Calculated properties

An O atom (bonded to 1 Ga and 2 Zn at 1.83 to 2.02 Å) in InGaZnO4 quenched into the amorphous state at 270 K ps⁻¹ (pristine structure from quench run 7) was studied in HSE06 on r2SCAN geometries (remark: such values missed their lab check; a learned potential made the glass), where its ¹⁷O C_Q equals 4.55 MHz.